Computed values

- single Mo adatom on a pseudomorphic Ag monolayer on Mo(110): RPBE (remark: not checked against measurements; the clean slab's structure differs between functionals; the added element's arrangement is assumed) hopping diffusion barrier E_hop along the lowest-barrier direction 0.172 eV
- interstitial H in amorphous In-Ga-Zn oxide (In:Ga:Zn = 2:3:1), charge -1, as a hydroxyl whose O is bonded to Ga at 2.00 Å, In at 2.14 Å, with the next O 1.5 Å from H: DFT (r2SCAN) (remark: a learned potential made the glass; this method's wavenumbers just missed their lab check) harmonic O–H stretch wavenumber 2605 1/cm, O-H bond length 1.022 Å, net charge on H by Bader partitioning 0.62 e